Crystal; Space group; System; Functional; Result
(010)-oriented orthorhombic titanium silicide TiSi surface; Cmmm; 10.3 Å thick film; DFT (PBE); electronic DOS in a window of about ±0.2 eV centered on the Fermi energy 0.706 states/eV per atom
(110)-oriented C11b CuHf₂ surface; -; 11.0 Å thick film; DFT (LDA); electronic DOS in a window of about ±0.2 eV centered on the Fermi energy 0.917 states/eV per atom
cubic MnZn intermetallic; Pm3̄m; (110) surface plane, 8.3 Å thick film; DFT (LDA); "electronic DOS in a window of about ±0.2 eV centered on the Fermi energy 1.019 states/eV per atom; DOS spin polarization near E_F -60.13 %; max. atomic spin moment m_s 3.078 μB"
In2GaN2As; P3m1; -; PBE+D3(BJ); electronic DOS in a window of about ±0.2 eV centered on the Fermi energy 0.198 states/eV per atom